Computed values

crystal & space group & case & theory & result \\
\hline
Al$_{2}$Ga$_{2}$InP$_{5}$ & Imm2, no. 44 & -2.4% biaxial strain parallel to (010) & LDA & lattice constant a 3.793 Å; lattice constant b 3.957 Å; lattice constant c 26.87 Å; density 3.813 g/cm³; mean distance to the nearest neighbour 2.336 Å; shortest distance from Al to its first shell of neighbours 2.324 Å \\
GaIn$_{3}$Se$_{4}$ & P3m1, no. 156 & -2% biaxial strain parallel to (0001) & PBE+D3(BJ) & lattice constant a 3.887 Å; lattice constant c 16.78 Å; density 5.522 g/cm³; mean distance to the nearest neighbour 2.600 Å; shortest distance from Ga to its first shell of neighbours 2.514 Å; longest distance from Ga to its first shell of neighbours 2.622 Å \\
WMoS2Te2 & P3m1 & +3% biaxial strain in the (0001) plane & PBE+D3(BJ) & lattice constant a 3.418 Å; lattice constant c 12.66 Å; density 7.764 g/cm³; mean distance to the nearest neighbour 2.540 Å; shortest distance from Te to its first shell of neighbours 2.726 Å; longest distance from Te to its first shell of neighbours 2.731 Å \\
MoW$_{2}$Nb$_{3}$ & P3m1, no. 156 & uniaxially strained by +1.6% along [11$\bar{2}$0] & PBE & lattice constant a 4.570 Å; lattice constant c 5.574 Å; density 12.10 g/cm³; mean distance to the nearest neighbour 2.769 Å; shortest distance from W to its first shell of neighbours 2.766 Å; longest distance from W to its first shell of neighbours 2.827 Å \\